Computed values

Task: estimate the DFT (PBE) result for HfZrGe$_{2}$O$_{8}$ [P2, no. 3] ((100) in-plane biaxial strain of -0.5%).
Answer: computed smallest direct gap 3.061 eV

Q: What does PET-OMAD-S+D3(BJ) (machine-learned potential) give for the titanium tin oxide TiSn$_{3}$O$_{8}$ [I-42m, no. 121]?
A: The average volume per atom is 11 Å³/atom.

Task: estimate the DFT (PBEsol) result for GeSc$_{2}$Se$_{2}$Te$_{2}$ [I-4m2, no. 119] ((001) in-plane biaxial strain of +0.75%) (remark: doubtful: the gap is so narrow that the bands may be crossed or inverted).
Answer: computed smallest direct gap 0.227 eV

Task: estimate the GFN1-xTB (tight binding) result for B$_{6}$N$_{5}$P [R3, no. 146] ((0001) in-plane biaxial strain of -1.2%) (remark: doubtful).
Answer: average electron effective mass 3.91 m₀

Q: What does HSEsol give for ZnGeN$_{2}$ (zinc germanium nitride) [P3m1, no. 156] (at the lattice parameters of ZnSiN$_{2}$)?
A: The computed band gap is 1.1 eV.
When ZnGeN2 (Pna21) is measured, the band gap is 3.4 eV (vapor-liquid-solid grown, photoluminescence).

Task: estimate the r2SCAN meta-GGA result for Ni (nickel).
Answer: DOS within ~0.2 eV of E$_{F}$ 1.287 states/eV per atom, mean carrier speed at the Fermi energy 3.423 10⁵ m/s, degree of spin polarisation around E$_{F}$ -77.59 % and largest atomic spin magnetic moment 0.721 μ_B
In experiments on it, the ordered moment is 0.6 μB (fcc, for Ni, 0 K, neutron diffraction).

Q: What does PBE+D3(BJ) give for a free-standing 2D crystal of Sr$_{2}$CuO$_{2}$I$_{2}$ (both in-plane lattice constants changed by +0.5%)?
A: The workfunction is 6.0 eV.

Q: What does DFT-LDA give for Mg2Zn2SeTe3 [Fmm2] (-0.5% uniaxial strain along [100])?
A: The computed smallest direct gap is 1.418 eV.

Task: estimate the DFT (PBE) result for intermetallic Na$_{6}$ZnSn$_{2}$ [C2/m, no. 12] ((010) in-plane biaxial strain of +3.6%).
Answer: computed band gap 0.0 eV

Q: What does SevenNet-0 (machine-learned potential) give for InGaNAs [R3m, no. 160]?
A: The single-crystal elastic constant C11 is 53.44 GPa, the single-crystal elastic constant C12 is 53.47 GPa, the single-crystal elastic constant C13 is 51.46 GPa, the single-crystal elastic constant C33 is 92.92 GPa and the single-crystal elastic constant C44 is 13.84 GPa.

Task: estimate the DFT (PBEsol) result for Si$_{3}$GeN$_{4}$SeO [P1, no. 1] (P1 chemical order, 38% hetero-pairs).
Answer: energy per atom referenced to the P1-ordered phase with 46% unlike pairs 4.970 meV per atom

Q: What does MACE-MPA-0 (machine-learned potential) give for ordered Mg$_{0.5}$Zn$_{0.5}$O [C2/m, no. 12]?
A: The E$_{f}$ is -2.1 eV per atom.

Q: What does DFT (PBE) give for Ba2ZnSeO6 [Fm-3m] (on the lattice of Ba2ZnTeO6)?
A: The average nearest-neighbor distance is 2.136 Å and the ⟨d$_{NN}$⟩ (Se site, 6-fold coordination) is 1.896 Å.

Q: What does MACE-MPA-0 (machine-learned potential) give for the cadmium zinc hafnium oxide CdZnHf$_{2}$O$_{6}$ [R3, no. 146]?
A: The average volume per atom is 13 Å³/atom.

Task: estimate the optB88-vdW result for the vanadium molybdenum nitride VMoN$_{2}$ [P-6m2, no. 187].
Answer: E$_{f}$ -1.0 eV per atom

Task: estimate the SevenNet-0 (machine-learned potential) result for MoSTe [F-43m, no. 216] (remark: without LO-TO splitting).
Answer: ω$_{max}$(Γ) 360 cm-1